Computed values

Formula & Symmetry & Theory & Calculated band gap [eV] \\
\hline
C12H8B2Br2O2 & P21/c & HSE06 hybrid DFT & 3.46 \\
Sr3LaCo2Ta2O12 & Pm & r2SCAN+U & 1.07 \\